Calculated properties

* AlN, Hf incorporated on the Al sublattice neighboring Ti incorporated on the Al sublattice, charge -1, spin 3/2, about C1 symmetry, nucleus: Al with 4 N at 1.85 to 1.92 Å, 2.93 Å from the atom with the most spin: PBEsol on HSE06 geometries (remark: the ground state is unsure) quadrupole coupling constant CQ(²⁷Al) -3.76 MHz, net spin within the atom's Voronoi cell 0.114 electrons
* alpha-Al2O3, Bi incorporated on the Al sublattice, charge +1, spin 1/2, about C3 symmetry, nucleus: Al with 6 O at 1.80 to 1.98 Å, 2.96 Å from the atom with the most spin, mean of 3 alike: HSE quadrupole coupling constant CQ(²⁷Al) -3.67 MHz, asymmetry parameter of the electric-field-gradient (EFG) tensor 0.32, net spin within the atom's Voronoi cell -0.002 electrons, s contribution to the site's PAW-sphere spin magnetisation -0.001 electrons, local p-channel spin population (PAW-sphere projection) -0.001 electrons